theta-Al2Cu (space group I4/mcm), -0.75% uniaxial strain along [100]
functional: PBEsol
density of states within about 0.2 eV of the Fermi level: 0.345 states/eV per atom
energy relative to the unstrained cell: 0.375 meV/atom
uniaxial stress, positive in tension: -1.173 GPa

FeO6Sb2Sr (space group R3, no. 146)
functional: HSE12s
calculated band gap: 1.71 eV

CoV2 (space group P-3m1, no. 164)
functional: LDA
calculated band gap: 0.00 eV

Al5TiW2 (space group P4/mmm, no. 123)
functional: r²SCAN
calculated band gap: 0.00 eV

H6PdRb2 (space group Fm-3m, no. 225), -1% isotropic strain within the (001) plane
functional: vdW-DF-C09
remark: doubtful
mean electron effective mass: 0.81 electron masses

Mn2Hf2CSi2 (space group I4/mmm), spins alternating (001) planes
functional: HSE06
density of states within about 0.4 eV of the Fermi level: 0.332 states/eV per atom
largest spin moment on one atom: 1.582 μB

CrCsTe2 (space group R3m, no. 160)
functional: SCAN
formation energy: -0.73 eV per atom

RhRu5 (space group C2/m, no. 12), +2.4% isotropic strain within the (001) plane
functional: PBEsol
volume: 13.8 Å³ per atom

AgGdIn (space group P-62m, no. 189)
functional: PBEsol
volume: 22.9 Å³ per atom

AlCo3Mn2 (space group P-3m1, no. 164)
functional: PBEsol
spin polarisation near the Fermi level: 76.37 %
largest spin moment on one atom: 2.643 μB

SnSi5 (space group P-3m1)
functional: r²SCAN
volume: 22.0 Å³ per atom

PbGe14Si (space group P3m1)
functional: LDA
volume: 23.4 Å³ per atom